Si(100)-(2×1) slab fully H-capped at the dimers, one H per dimer atom, etch step (*Si)2(*SiH)SiH + H(g) → (*Si)2SiH2 + *SiH (H• breaking the Si-Si dimer bond; doped with As; As in place of a subsurface Si, two bonds from the site), surface unit cell of 1.18 nm² by r²SCAN+rVV10 -> ZPE correction to the reaction energy (separated reactants → product) 0.17 eV